Computed values

When Ni2AuAgPb4 intermetallic (P2/m) is calculated with r2SCAN, the density of states within about 0.4 eV of the Fermi level is 0.561 states/eV per atom.